| formula | symmetry | case | functional | result | observed |
|---|---|---|---|---|---|
| uzonite (As4S5) | - | - | HSE06+D3(BJ) | calculated smallest direct gap 2.742 eV | - |
| Rb2KTeH | P4/mmm | - | PBEsol | calculated smallest direct gap 2.650 eV | - |
| Bi2ZrO5 | Cmc21 | on the lattice of Bi2TiO5 | r²SCAN | calculated smallest direct gap 3.104 eV | - |
| In2Ga2S3Se | Cm | - | HSE06 | calculated smallest direct gap 1.849 eV | - |
| Mg1 Pb5 S1 Se5 | P2/m | +4.5% equibiaxial strain in (001) | WC | calculated smallest direct gap 0.410 eV | - |
| S2 Se1 Y2 | Immm | with the lattice vectors of Sc2S2Se | HSEsol | calculated smallest direct gap 2.582 eV | - |
| LiCaN | P42/mmc | - | HSE06 | calculated smallest direct gap 2.442 eV | - |
| spinel Si3N4 | - | +1% equibiaxial strain in (111) | HSE06 | calculated smallest direct gap 4.552 eV; E(ε) − E(0) 4.404 meV atom⁻¹; mean in-plane stress σ∥ (positive = tensile) 8.450 GPa | unstrained Si3N4 (c (cubic), Fd-3m): band gap 4.8 eV |
| Al1 Au1 Mg2 Te4 | I-42m | - | DD-PBE0 | calculated smallest direct gap 2.011 eV | - |
| Al1 As2 B1 | R3m | pressurized to 15 GPa | HSE06 | calculated smallest direct gap 1.665 eV | - |
| Mg2STe | I-42d | at 3 GPa | evGW0@r²SCAN | calculated smallest direct gap 4.202 eV | - |
| AgLiZnTe2 | P3m1 | - | optB86b-vdW | calculated smallest direct gap 0.562 eV | - |
| Hf1 K2 Se4 Sn1 | P2/m | sheared by +3.38% between the [100] and [010] axes | r²SCAN | calculated smallest direct gap 0.354 eV | - |
| Ag3 Au1 S2 | R32 | - | HSE06 | calculated smallest direct gap 2.493 eV | - |
| Al3 B1 N2 P2 | P-4m2 | +2.4% biaxial (001) strain at constant perpendicular cell length | r²SCAN | calculated smallest direct gap 0.889 eV | - |
| F2 Se2 Sr2 Zn1 | P-4m2 | with the lattice vectors of Sr2ZnTe2F2 | HSE06 | calculated smallest direct gap 2.375 eV | - |